ordered Ga₀.₂₅Al₀.₇₅P [P4̄3m] / MPB, on r2SCAN with the gap of HSE06 / least pitch of two waveguides at 1550 nm: 1364 nm
Cs₂In₆Ge₃Te₁₄ [P3̄m1] / MPB, on r2SCAN with the gap of HSE06 / least pitch of two waveguides at 1550 nm: 1392 nm
ordered GaTe₀.₇₅S₀.₂₅ [P6₃mc] / MPB, on r2SCAN+rVV10 with the gap of HSE06 / least pitch of two waveguides at 1550 nm: 1218 nm
Ag₃AsS₄ (silver thioarsenate) [Pmn2₁] / MPB, on r2SCAN with the gap of HSE06 / least pitch of two waveguides at 1550 nm: 1452 nm
Ga₂GeSe [I4̄2d] / MPB, on r2SCAN with the gap of HSE06 / least pitch of two waveguides at 1550 nm: 984 nm
Mg₂ZnN₂ [I4/mmm] / MPB, on r2SCAN with the gap of HSE06 / least pitch of two waveguides at 1550 nm: 2249 nm
CuBSeS [Cc] / MPB, on r2SCAN with the gap of HSE06 / least pitch of two waveguides at 1550 nm: 1339 nm
ScInTe₃ [Cmc2₁] / MPB, on r2SCAN+rVV10 with the gap of HSE06 / least pitch of two waveguides at 1550 nm: 1095 nm
Zn₃BeS₄ [R3m] / MPB, on r2SCAN with the gap of HSE06 / least pitch of two waveguides at 1550 nm: 1912 nm
ordered Hg₀.₅Cd₀.₅Te₀.₅S₀.₅ [I2₁2₁2₁], gap: G0W0, wavelength: 1550, height: 310 / MPB, on r2SCAN+rVV10 with the gap of G0W0 from r2SCAN / least pitch of two waveguides at 1550 nm: 1157 nm
ordered CdTe₀.₁₂₅Se₀.₈₇₅ [F4̄3m] / MPB, on r2SCAN with the gap of HSE06 / least pitch of two waveguides at 1550 nm: 1564 nm
wurtzite gallium arsenide [P6₃mc] / MPB, on r2SCAN+rVV10 with the gap of HSE06 / least pitch of two waveguides at 1550 nm: 1084 nm